First-principles data

[r2SCAN meta-GGA] RbNp₃O₈ (space group Cm): density ρ = 7.31 g/cm³, cohesion energy = 6.13 eV atom⁻¹
[r2SCAN+U] Ni₂PtO₄ (space group Imma): density ρ = 8.14 g/cm³
[r2SCAN meta-GGA] CaAlAsS (space group P3m1): density ρ = 3.09 g/cm³, energy above the lowest-energy combination of other phases = 124 meV atom⁻¹, cohesion energy = 4.29 eV atom⁻¹
[DFT (PBE)] Mg2Sb2O5 (space group C2/c): density ρ = 3.69 g/cm³, energy above the lowest-energy combination of other phases = 80 meV atom⁻¹, cohesion energy = 4.53 eV atom⁻¹
[r2SCAN meta-GGA] TlPtF₃ (space group Pm3̄m): density ρ = 9.11 g/cm³, cohesion energy = 3.44 eV atom⁻¹
[r2SCAN meta-GGA] alpha-YSF (space group P4/nmm): density ρ = 4.78 g/cm³, energy above the lowest-energy combination of other phases = -17 meV atom⁻¹, cohesion energy = 6.00 eV atom⁻¹; vs experiment: density = 4.79 g/cm³ (tetragonal PbFCl type, X-ray density)
[r2SCAN meta-GGA] Ni₂TeO₆ (space group P312): density ρ = 5.23 g/cm³, energy above the lowest-energy combination of other phases = 91 meV atom⁻¹, cohesion energy = 4.14 eV atom⁻¹
[r2SCAN meta-GGA] sodium borohydride (space group R3m): density ρ = 1.05 g/cm³, energy above the lowest-energy combination of other phases = 19 meV atom⁻¹, cohesion energy = 3.13 eV atom⁻¹; vs experiment: NaBH4 (Fm-3m): density = 1074 kg/m³ (298 K)